DFT results

HSE12s run on MoPd₃ (space group P6₃/mmc) finished: elastic constant C33 = 391.4 GPa, elastic constant C44 = 66.63 GPa, Poisson's ratio (Hill average) = 0.344, longitudinal speed of sound in a polycrystal = 5.345 km/s, transverse speed of sound in a polycrystal = 2.604 km/s, elastic Debye temperature = 356.2 K
GGA-PBEsol run on SrGaSi (space group I4₁md) finished: elastic constant C33 = 148.3 GPa, elastic constant C44 = 46.10 GPa, Drude plasma energy (mean over directions) = 4.164 eV, Drude plasma energy (in the basal plane) = 4.241 eV, Drude plasma energy (along c) = 4.005 eV, resistivity times mean free path, ρλ (mean over directions) = 17.54 10⁻¹⁶ Ω m²
GGA-PBEsol run on W₄Nb₃ (space group I4/mmm) finished: elastic constant C33 = 431.9 GPa, elastic constant C44 = 88.16 GPa, Poisson's ratio (Hill average) = 0.324, longitudinal speed of sound in a polycrystal = 5.204 km/s, transverse speed of sound in a polycrystal = 2.656 km/s, elastic Debye temperature = 349.0 K
HSE run on IrPt4 (space group I4/m) finished: elastic constant C33 = 391.2 GPa, elastic constant C44 = 63.98 GPa, Poisson's ratio (Hill average) = 0.396, longitudinal speed of sound in a polycrystal = 4.232 km/s, transverse speed of sound in a polycrystal = 1.754 km/s, elastic Debye temperature = 240.2 K
GGA-PBEsol run on SrIrRhB₂ (space group I-4m2) finished: elastic constant C33 = 126.3 GPa, elastic constant C44 = 38.99 GPa, Poisson's ratio (Hill average) = 0.218, longitudinal speed of sound in a polycrystal = 4.831 km/s, transverse speed of sound in a polycrystal = 2.902 km/s, elastic Debye temperature = 381.1 K
GGA-PBEsol run on YScIn (space group P4/nmm) finished: elastic constant C33 = 119.6 GPa, elastic constant C44 = 26.19 GPa, Drude plasma energy (mean over directions) = 2.263 eV, Drude plasma energy (in the basal plane) = 2.456 eV, Drude plasma energy (along c) = 1.814 eV, resistivity times mean free path, ρλ (mean over directions) = 20.56 10⁻¹⁶ Ω m²
GGA-PBEsol run on Ti₆BAs₂ (space group P-62m) finished: elastic constant C33 = 254.8 GPa, elastic constant C44 = 117.8 GPa, Poisson's ratio (Hill average) = 0.228, longitudinal speed of sound in a polycrystal = 7.267 km/s, transverse speed of sound in a polycrystal = 4.313 km/s, elastic Debye temperature = 584.4 K
GGA-PBEsol run on KCu4P3 (space group R-3m) finished: elastic constant C33 = 114.6 GPa, elastic constant C44 = 29.07 GPa, Poisson's ratio (Hill average) = 0.315, longitudinal speed of sound in a polycrystal = 4.803 km/s, transverse speed of sound in a polycrystal = 2.494 km/s, elastic Debye temperature = 324.0 K
HSE run on ZrMoNbN₃ (space group P3m1) finished: elastic constant C33 = 446.2 GPa, elastic constant C44 = 171.4 GPa, Poisson's ratio (Hill average) = 0.342, longitudinal speed of sound in a polycrystal = 7.539 km/s, transverse speed of sound in a polycrystal = 3.695 km/s, elastic Debye temperature = 560.8 K
optPBE-vdW run on KCdSbCl₆ (space group P312) finished: elastic constant C33 = 18.75 GPa, elastic constant C44 = 7.93 GPa, Poisson's ratio (Hill average) = 0.349, longitudinal speed of sound in a polycrystal = 3.085 km/s, transverse speed of sound in a polycrystal = 1.486 km/s, elastic Debye temperature = 158.7 K
GGA-PBEsol run on SrHfSb (space group I4/mmm) finished: elastic constant C33 = 55.78 GPa, elastic constant C44 = 30.73 GPa, Poisson's ratio (Hill average) = 0.239, longitudinal speed of sound in a polycrystal = 3.379 km/s, transverse speed of sound in a polycrystal = 1.979 km/s, elastic Debye temperature = 214.5 K
GGA-PBEsol run on GaAl₂B₂As₅ (space group R3m) finished: elastic constant C33 = 203.9 GPa, elastic constant C44 = 43.56 GPa, Poisson's ratio (Hill average) = 0.248, Vickers hardness (empirical estimate) = 7.875 GPa, longitudinal speed of sound in a polycrystal = 5.847 km/s, transverse speed of sound in a polycrystal = 3.385 km/s
HSE run on LaCoAl₅ (space group P4/mmm) finished: elastic constant C33 = 201.9 GPa, elastic constant C44 = 61.28 GPa, Poisson's ratio (Hill average) = 0.190, longitudinal speed of sound in a polycrystal = 6.542 km/s, transverse speed of sound in a polycrystal = 4.047 km/s, elastic Debye temperature = 504.0 K
HSE run on RuPtAl₂ (space group P4/mmm) finished: elastic constant C33 = 368.8 GPa, elastic constant C44 = 126.5 GPa, Poisson's ratio (Hill average) = 0.254, longitudinal speed of sound in a polycrystal = 6.097 km/s, transverse speed of sound in a polycrystal = 3.500 km/s, elastic Debye temperature = 486.1 K
GGA-PBEsol run on Ca₄BiSe₂I (space group I4/mmm) finished: elastic constant C33 = 83.44 GPa, elastic constant C44 = 18.10 GPa, Poisson's ratio (Hill average) = 0.237, longitudinal speed of sound in a polycrystal = 3.973 km/s, transverse speed of sound in a polycrystal = 2.332 km/s, elastic Debye temperature = 250.1 K
rev-vdW-DF2 run on GaSi2HS (space group P3m1) finished: elastic constant C33 = 23.86 GPa, elastic constant C44 = 12.58 GPa, Poisson's ratio (Hill average) = 0.209
HSE run on InAl4N5 (space group I-4m2) finished: elastic constant C33 = 269.9 GPa, elastic constant C44 = 150.4 GPa, Poisson's ratio (Hill average) = 0.269, Vickers hardness (empirical estimate) = 16.21 GPa, longitudinal speed of sound in a polycrystal = 8.884 km/s, transverse speed of sound in a polycrystal = 4.993 km/s
rVV10 run on ZrSnSe₃Te (space group P3m1) finished: elastic constant C33 = 37.25 GPa, elastic constant C44 = 5.31 GPa, Poisson's ratio (Hill average) = 0.321
GGA-PBEsol run on cadmium metastannate (CdSnO₃) (space group R3c) finished: elastic constant C33 = 197.4 GPa, elastic constant C44 = 72.15 GPa, Poisson's ratio (Hill average) = 0.308, longitudinal speed of sound in a polycrystal = 5.900 km/s, transverse speed of sound in a polycrystal = 3.108 km/s, elastic Debye temperature = 446.8 K [lab value: CdSnO3 (perovskite structure, Pnma): longitudinal speed of sound = 6.33 km/s (polycrystal), transverse speed of sound = 3.38 km/s (polycrystal)]
HSE run on CaPdRuGe₂ (space group I-4m2) finished: elastic constant C33 = 172.5 GPa, elastic constant C44 = 57.35 GPa, Poisson's ratio (Hill average) = 0.257, longitudinal speed of sound in a polycrystal = 5.231 km/s, transverse speed of sound in a polycrystal = 2.990 km/s, elastic Debye temperature = 376.8 K
GGA-PBEsol run on Nb₂AuC (space group P6₃/mmc) finished: elastic constant C33 = 342.6 GPa, elastic constant C44 = 73.82 GPa, Poisson's ratio (Hill average) = 0.322, longitudinal speed of sound in a polycrystal = 5.418 km/s, transverse speed of sound in a polycrystal = 2.778 km/s, elastic Debye temperature = 378.8 K
GGA-PBEsol run on ordered Ru₂ZnSn₀.₅Ge₀.₅ (space group P4/mmm) finished: elastic constant C33 = 303.4 GPa, elastic constant C44 = 122.9 GPa, Poisson's ratio (Hill average) = 0.311, longitudinal speed of sound in a polycrystal = 5.647 km/s, transverse speed of sound in a polycrystal = 2.956 km/s, elastic Debye temperature = 408.8 K
GGA-PBEsol run on LiAgPb₂Cl₆ (space group R3) finished: elastic constant C33 = 27.48 GPa, elastic constant C44 = 7.48 GPa, Poisson's ratio (Hill average) = 0.390, longitudinal speed of sound in a polycrystal = 2.673 km/s, transverse speed of sound in a polycrystal = 1.136 km/s, elastic Debye temperature = 129.7 K
GGA-PBEsol run on BiAuTe2 (space group R-3m) finished: elastic constant C33 = 113.0 GPa, elastic constant C44 = 2.42 GPa, Poisson's ratio (Hill average) = 0.427